DFT results

When intact adsorbed Hf(NMe2)4 on amorphous Si3N4 with 4.3 F and 4.3 NH per nm² (coverage 0.86 per nm²) is calculated with r2SCAN on r2SCAN+rVV10 geometries (remark: one small patch, and a learned potential made the glass; the surface is metastable, as it has a lower form), the vacuum level with the adsorbate relative to that of the adsorbate-free surface is -0.69 eV.
We ran r2SCAN on r2SCAN+rVV10 geometries on intact adsorbed NH3 on TiO2(001) (anatase, hydroxylated, terminal OH at 4.7 nm⁻²) (coverage 0.78 per nm²) (remark: the real surface's full reconstruction is left out; at best metastable, as a reacted form is lower) and found that its vacuum level with the adsorbate relative to that of the adsorbate-free surface is -0.55 eV.
When intact adsorbed BrF3 on α-cristobalite SiO2(101) with 4.9 single silanols per nm² (coverage 0.61 per nm²) is calculated with r2SCAN on r2SCAN+rVV10 geometries, the vacuum level with the adsorbate relative to that of the adsorbate-free surface is 0.10 eV.
We ran r2SCAN on r2SCAN+rVV10 geometries on intact adsorbed N2H4 on clean Si0.5Ge0.5(100)-p(2×2) with buckled dimers (coverage 0.82 per nm²) (remark: one random arrangement of the alloy) and found that its vacuum level with the adsorbate relative to that of the adsorbate-free surface is -0.45 eV.
When intact adsorbed AlMe2Cl on clean Ge(100)-p(2×2) surface with asymmetric dimers (coverage 0.78 per nm²) is calculated with r2SCAN on r2SCAN+rVV10 geometries (remark: at best metastable, as a reacted form is lower), the vacuum level with the adsorbate relative to that of the adsorbate-free surface is 0.10 eV.
When intact adsorbed RuCpEt(CO)2 on hydroxylated m-HfO2(-111) with terminal and bridging OH coverages of 2.3 and 2.3 nm⁻² (coverage 0.76 per nm²) is calculated with r2SCAN on r2SCAN+rVV10 geometries, the vacuum level with the adsorbate relative to that of the adsorbate-free surface is -0.67 eV.
When reacted HfCl4 (split into Cl3Hf (on O and Y) and Cl (on Y)) on clean (111) facet of bixbyite-structured Y2O3 (coverage 0.52 per nm²) is calculated with r2SCAN on r2SCAN+rVV10 geometries (remark: other products may be lower), the vacuum level with the adsorbate relative to that of the adsorbate-free surface is 1.30 eV.
When adsorbed atomic O on clean GaN(10-10) slab (coverage 1.01 per nm²) is calculated with r2SCAN on r2SCAN+rVV10 geometries, the vacuum level with the adsorbate relative to that of the adsorbate-free surface is 0.36 eV.
We ran r2SCAN on r2SCAN+rVV10 geometries on the adsorbed product of the step O-H* + AlBr3 → O-AlBr2* + HBr on hydroxylated alpha-phase Al2O3 (0001) with 15.3 × 10¹⁴ bridging OH groups per cm² (coverage 0.73 per nm²) (remark: the product may have lower forms) and found that its vacuum level with the adsorbate relative to that of the adsorbate-free surface is 1.52 eV.
We ran r2SCAN on r2SCAN+rVV10 geometries on the adsorbed product of the step WF6 → WF5* + F* on clean InP(110) slab (coverage 0.68 per nm²) (remark: the product may have lower forms) and found that its vacuum level with the adsorbate relative to that of the adsorbate-free surface is 0.70 eV.
We ran r2SCAN on r2SCAN+rVV10 geometries on the adsorbed product of the step OH* + N2H4 → NHNH2* + H2O on hydroxylated wurtzite ZnO(0001), with 5.6 bridging OH per nm² (coverage 0.92 per nm²) (remark: the slab has an unscreened polarization field; the product may have lower forms) and found that its vacuum level with the adsorbate relative to that of the adsorbate-free surface is 0.30 eV.
When reacted AlMe2Cl (split into CH3AlCl (on Si) and CH3 (on Si)) on bare Si(111), with adatoms and rest atoms (2×2) (coverage 0.65 per nm²) is calculated with r2SCAN on r2SCAN+rVV10 geometries (remark: the real surface's full reconstruction is left out; other products may be lower), the vacuum level with the adsorbate relative to that of the adsorbate-free surface is -0.42 eV.
We ran r2SCAN on r2SCAN+rVV10 geometries on reacted HfCl4 (split into Cl3Hf (on F and Ga) and Cl (on Ga)) on fluorinated β-Ga2O3(010) surface carrying 2.9 terminal plus 8.7 bridging F per nm² (coverage 0.73 per nm²) (remark: the surface is metastable, as it has a lower form; other products may be lower) and found that its vacuum level with the adsorbate relative to that of the adsorbate-free surface is -0.03 eV.
We ran r2SCAN on r2SCAN+rVV10 geometries on intact adsorbed SiMe3(OEt) on hydroxylated monoclinic ZrO2 (-111) facet with 4.5 μ-OH groups per nm² (coverage 0.75 per nm²) (remark: a bond of the surface opens) and found that its vacuum level with the adsorbate relative to that of the adsorbate-free surface is -0.74 eV.
When reacted ClF3 (split into Cl (on As), F (on As) and 2 × F (on Ga)) on clean GaAs(110) slab (coverage 0.74 per nm²) is calculated with r2SCAN on r2SCAN+rVV10 geometries (remark: other products may be lower), the vacuum level with the adsorbate relative to that of the adsorbate-free surface is 0.60 eV.
When reacted O3 (split into O2 (on As and Ga) and O (on As and Ga)) on clean In0.5Ga0.5As(110) slab (coverage 0.69 per nm²) is calculated with r2SCAN on r2SCAN+rVV10 geometries (remark: the alloy is an ordered stand-in; other products may be lower), the vacuum level with the adsorbate relative to that of the adsorbate-free surface is -0.05 eV.